According to r²SCAN, ZnCaO2 (Pna21) has an elastic stiffness constant C11 of 145 GPa, an elastic stiffness constant C12 of 116 GPa, an elastic stiffness constant C13 of 85.3 GPa, an elastic stiffness constant C22 of 148 GPa, an elastic stiffness constant C23 of 98.3 GPa and an elastic stiffness constant C33 of 79.0 GPa.
According to r2SCAN+U, ZnNiF6 (R-3) has an elastic stiffness constant C11 of 82.5 GPa, an elastic stiffness constant C12 of 4.5 GPa, an elastic stiffness constant C13 of 43.6 GPa, an elastic stiffness constant C33 of 123 GPa, an elastic stiffness constant C44 of 54.9 GPa and an elastic stiffness constant C14 of -21.6 GPa.